DFT results

r2SCAN gives In₃PtLaLi (Cmcm) (spin-restricted) an E_form of -0.7 eV atom⁻¹.